We ran HISS on an In-for-Ca substitution (In_Ca) in a sheet of CaTlBr3 (1 of 6 replaced) and found that its calculated maximum bandgap in the neighbourhood of the Fermi energy is 2.127 eV, its calculated HOMO-LUMO gap is 1.123 eV, its total spin moment m_s of the cell is 1 Bohr magnetons and its largest atomic spin magnetic moment is 0.414 Bohr magnetons.
We ran DD-r2SCANH on a Re-for-Sc substitution (Re_Sc) in wolframite-type scandium orthotantalate (1 of 4 replaced) and found that its calculated maximum bandgap in the neighbourhood of the Fermi energy is 2.054 eV, its calculated HOMO-LUMO gap is 1.836 eV, its total spin moment m_s of the cell is 2 Bohr magnetons and its largest atomic spin magnetic moment is 1.816 Bohr magnetons.